Simulation summary

We ran r2SCAN on orthorhombic scandium palladium germanide (ScPdGe) in Pnma, #62 and found that its mean Bader charge (Sc) is 1.61 e, its mean Bader charge (Pd) is -0.96 e and its mean Bader charge (Ge) is -0.66 e.
We ran r2SCAN on orthorhombic Ba2VSe3F2 in Pnma, #62 and found that its shear modulus is 20.0 GPa, its Young's modulus is 51.7 GPa, its Poisson ratio is 0.29, its density is 5.02 g/cm³, its hydrostatic bulk modulus is 40.5 GPa and its universal anisotropy index is 0.33.
We ran HSE06 on orthorhombic barium calcium molybdenum oxide (Ba4CaMo3O12) in Immm, #71 and found that its calculated band gap is 0.82 eV.
We ran r2SCAN+U on trigonal yttrium chromium tantalum oxide (YCrTaO6) in P-31c, #163 and found that its electrons per atom (filled shells, Y 4d) is 1.0, its band centre from the valence band top (filled shells, Y 4d) is -3.48 eV, its electrons per atom (filled shells, Cr 3d) is 3.9, its band centre from the valence band top (filled shells, Cr 3d) is -3.13 eV, its electrons per atom (filled shells, Ta 5d) is 2.3 and its band centre from the valence band top (filled shells, Ta 5d) is -4.31 eV.